DFT results

| Formula | System | Theory | Remark | log10 of the uptake rate ratio of Mo(110) to SiO2 at 150 °C | log10 of the uptake rate ratio of Mo(110) to SiO2 at 250 °C | log10 of the uptake rate ratio of Mo(110) to SiO2 at 350 °C |
|---|---|---|---|---|---|---|
| clean Mo(110) vs. amorphous SiO2 with 4.1 OH/nm² | initial uptake of tetrakis(dimethylamido)molybdenum after the inhibitor acetylacetone (enol) (100 Pa; a full layer wherever it stays), P_prec = 10 Pa | transition-state theory on r2SCAN+rVV10 (no better than guessing on published processes) | this method missed its lab check on sticking probabilities; first steps on ideal surfaces, not a film's selectivity; one patch of a glass that a learned potential made; the slab has a lower form; this approach missed its lab check on selectivity; uptake on Mo(110) may be too high; uptake on SiO2 may be too high | -27.4 | -24.0 | -21.6 |